Simulation summary

With DFT-r2SCAN, we obtain for RuMo2 [I4/mmm] a lowest zone-center optical phonon frequency (negative if imaginary) of 101.4 1/cm. With DFT-PBEsol, we obtain for GaAlIn2P2Sb2 [Cm] (-2.4% biaxial strain in the (010) plane) a lowest zone-center optical phonon frequency (negative if imaginary) of 35.55 1/cm. Calculations on SnCuScMg [F-43m] with DFT-PBEsol yield a Hill shear modulus of 31.23 GPa, an isotropic Young's modulus in the Voigt–Reuss–Hill (VRH) scheme of 82.29 GPa, a c11 of 100.1 GPa, a c12 of 62.67 GPa, a c44 of 44.02 GPa and a direction-averaged Drude plasma frequency of 3.696 eV. With DFT (LDA), we obtain for PbPt2Sc [Fm-3m] (remark: without LO-TO splitting) a highest Γ-point phonon frequency of 180 1/cm. With HSE06+D3(BJ), we obtain for SO3 [P21/c] a lowest zone-center optical phonon frequency (negative if imaginary) of 41.60 1/cm. With r2SCAN+D3(BJ), we obtain for AlAu6Ta [P4/mmm] a density of states within about 0.2 eV of the Fermi energy of 0.295 states/eV per atom. With DFT-PBEsol, we obtain for Cs2KRbAu4Se4 [Imm2] (+2% uniaxial strain along [100], other dimensions held) an orientationally averaged electronic relative permittivity ε_r,∞ of 4.786 and an orientationally averaged refractive index in the long-wavelength limit of 2.188. Calculations on Au2K2Se3S [Amm2] with HLE17 yield a hole conductivity effective mass (directional harmonic mean) of 2.037 m₀. Calculations on CuYSe2 [C2/m] with DFT-r2SCAN yield a Debye temperature (elastic) of 257.6 K. Calculations on ZrGeO4 [I41/a] with PET-OMAD-S (machine-learned potential) yield a Hill shear modulus of 89.52 GPa, an isotropic Young's modulus in the Voigt–Reuss–Hill (VRH) scheme of 236.2 GPa, a c11 of 396.2 GPa, a c12 of 171.2 GPa, a c13 of 133.0 GPa and a c33 of 314.4 GPa. With r2SCAN+D3(BJ), we obtain for HfZr2Se3Te3 [P3m1] (at 3 GPa) a lowest zone-center optical phonon frequency (negative if imaginary) of 26.91 1/cm. With MACE-MPA-0 (machine-learned potential), we obtain for Al3Cu4Ti [I4/mmm] (remark: without LO-TO splitting) a highest Γ-point phonon frequency of 313 1/cm.